crystal	space group	case	theory	remark	result
gas-phase reaction AlMe2Cl(thf) → AlMe2Cl + THF	-	thf: tetrahydrofuran	PBE0-D3(BJ)	this method missed its lab check	bond-breaking enthalpy at 298 K 110.5 kJ mol⁻¹; reaction entropy ΔSr (298 K, 1 bar) 178 J/(mol K)
amorphous 5:1:3 indium-gallium-zinc oxide	-	O atom (neighbours Ga at 1.86 Å (which has 5 O), Zn at 2.01 Å (4 O), In at 2.19 Å (6 O), In at 2.52 Å (6 O); 2.33 Å from the defect) at interstitial H (charge 0; as H on metal; nearest metals Zn at 1.8 Å, In at 2.0 Å, In at 2.7 Å, Zn at 2.9 Å and Zn at 3.6 Å)	r²SCAN	a learned potential made the glass; the structure isn't a minimum in HSE06; this form is never the stable one in HSE06	s-orbital spin population in the atom's PAW sphere 0.004 electrons; α minus β p-electron population in the atom's PAW sphere 0.086 electrons
amorphous oxide of In and Ga in the atomic ratio 1:1	-	O atom (neighbours Ga at 1.89 Å (which has 4 O), In at 2.05 Å (4 O), In at 2.10 Å (5 O); 2.53 Å from the defect) at an O vacancy (charge +2; the missing O was bonded to 3 In and 1 Ga; nearest metals In at 2.2 Å, Ga at 2.3 Å, In at 2.5 Å, In at 2.6 Å and Ga at 3.8 Å), 1 eV broadening applied, energy calibrant: measured ZnO peak	r2SCAN with a full core hole	not checked against measurements; a learned potential made the glass	σ_peak (O K-edge absorption, 1st of 4 peaks) 0.87 Mb; O K-edge XAS peak cross-section (peak 2 of 4) 0.95 Mb; oxygen K-edge X-ray absorption cross section at peak 3 of 4 0.88 Mb; O K-edge XAS intensity at the top of peak 4 of 4 (as a cross section) 0.36 Mb
amorphous InGaZnO4 (cooled at 3 K/ps)	-	In atom (with a share of the trapped electrons; neighbours O at 2.21, 2.26, 2.39, 2.40 and 2.40 Å; nearest metal Ga at 3.07 Å; 1.78 Å from the defect) at an O vacancy (charge 0; the missing O was bonded to 3 In and 1 Zn; nearest metals Zn at 1.7 Å, In at 1.8 Å, In at 2.6 Å, In at 3.1 Å and In at 3.3 Å)	r²SCAN	a learned potential made the glass	excess s-electron population in the atomic sphere over that of the same atom in the absence of the defect 0.15
gas-phase reaction Ge(tBu)Cl3 → GeHCl3 + Me2C=CH2	-	-	transition-state theory on ωB97M(2)//PBE0-D3(BJ)	not checked against measurements	log10 k∞ (s⁻¹) at 200 °C -27.5; log10 k∞ (s⁻¹) at 300 °C -20.4; log10 k∞ (s⁻¹) at 400 °C -15.3
pair of neutral Ag and Hg atoms in vacuum	-	lowest electronic state found, unrestricted calculation	scalar-relativistic r2SCAN	-	⟨S²⟩ at 0.4 Å 0.76; ⟨S²⟩ at 0.45 Å 0.75; ⟨S²⟩ at 0.5 Å 1.76; ⟨S²⟩ at 0.6 Å 0.75; ⟨S²⟩ at 0.7 Å 0.76; ⟨S²⟩ at 0.8 Å 0.76
MoCl4	No. 162	-	rev-vdW-DF2	has imaginary modes; open d shells are described poorly without a U	volume 23.3 Å3/atom
ordered Hf0.5Zr0.5O2	No. 2	Mg incorporated on the Zr sublattice, alloy with an ordered atomic arrangement	DD-RSH-CAM	-	nearest-neighbor Mg-O distance (charge state +2) 1.98 Å; magnesium displacement from the lattice site in the +2 charge state 0.39 Å; nearest-neighbor Mg-O distance (charge state +1) 1.98 Å; magnesium displacement from the lattice site in the +1 charge state 0.38 Å; nearest-neighbor Mg-O distance (charge state 0) 2.05 Å; magnesium displacement from the lattice site in the 0 charge state 0.25 Å
a-Si3N4 with an areal density of 4.3 per nm² for NH2 and 4.3 per nm² for NH	-	reaction [CH3O3S]* + Hf(NMe2)4 → NMe2* + [CH3O3S]Hf(NMe2)3 (Hf(NMe2)4 = tetrakis(dimethylamido)hafnium) at a full inhibitor layer of methanesulfonic acid (bound by MeSO3H + NH2* → CH3SO3* + NH3; 3.4 per nm²), 1.16 nm² supercell	ωB97M-V//r2SCAN+rVV10	not checked against measurements; its edge-sharing tetrahedra may be unusually reactive; one patch of a glass that a learned potential made; the slab has a lower form	adsorbed-product state energy with respect to the isolated reactants -1.54 eV; E(separated products) − E(separated reactants) -0.52 eV
TiB2	No. 191	Ni diffusing by the vacancy mechanism, on the Ti sublattice, in a pair with one Ti vacancy	optB86b-vdW on r2SCAN geometries	not checked against measurements; an upper bound; activation energies built on it missed their lab check	migration barrier within the (001) plane 4.73 eV; upper bound on the migration barrier for three-dimensional diffusion 8.54 eV; highest saddle-point energy for solute jumps, relative to the most stable solute–vacancy pair 1.46 eV
gaseous IrF3	-	name: iridium trifluoride	B2GP-PLYP-D3(BJ)//ωB97X-D3(BJ)	not checked against measurements	E(neutral) − E(anion) with both at the neutral equilibrium geometry 2.52 eV
atomic O adlayer on Al/Ni-terminated NiAl(110)	-	surface cell area 0.94 nm²	RPBE//rev-vdW-DF2	not checked against measurements; the surface itself rearranges	E_f per adsorbate at 10.7 nm⁻² (average, referenced to O2(g)) -2.95 eV; E_f per adsorbate at 12.8 nm⁻² (average, referenced to O2(g)) -2.87 eV; E_f per adsorbate at 13.8 nm⁻² (average, referenced to O2(g)) -2.78 eV